Computed values

MgO2Zn (space group P3m1), under biaxial strain of +1% in the (0001) plane by SCAN → strain energy E_s 1.463 meV atom⁻¹, mean in-plane stress σ_∥ (positive = tensile) 1.954 GPa
Sc2Co2MnFeGe4 (space group C222) by AM05 (remark: not the ground state; doubtful: it includes the strain energy of another functional's geometry) → formation energy per atom -0.4 eV per atom
CdSeTeZn (space group R3m) by PET-OMAD-S (machine-learned potential) (remark: without LO-TO splitting) → highest phonon wavenumber at q = 0 (without LO–TO splitting) 207 cm-1
2H-tin disulfide (space group P-3m1), +1.6% strain along [11-20], no Poisson relaxation by vdW-DF2 → calculated band gap 0.4 eV [experimental value: SnS2 (P-3m1): band gap 2.1 eV (n-type)]
LaPbO2Cl (space group P21/m) by SevenNet-0+D3(BJ) (machine-learned potential) → bulk modulus 39 GPa
Ni2Si (space group Pmmn) by DFT-r2SCAN → e-ph coupling constant 0.195, average distance an electron travels between collisions at 300 K 12.69 nm
AsBr6Li2Na (space group R-3) by DFT-r2SCAN → ε(0) 14
AlCr2GaS6 (space group Cm) by r2SCAN+rVV10 → net magnetic moment μ 0.6 μ_B/atom
CGaHfTa (space group P-3m1), under biaxial strain of -1% in the (11-20) plane by DFT-r2SCAN → calculated band gap 0.0 eV
CuGaIrPd (space group F-43m), under biaxial strain of +2% in the (001) plane, other dimensions fixed by WC → N(E) within ~0.2 eV of E_F 0.376 states/eV per atom, mean Fermi velocity ⟨v_F⟩ 5.394 10⁵ m/s
Ba6S5Te (space group C2/m) by DFT-r2SCAN → V/N 35 Å3/atom
BeCu2GeTe4 (space group I-42m) by vdW-DF2 → formation energy per atom -0.2 eV per atom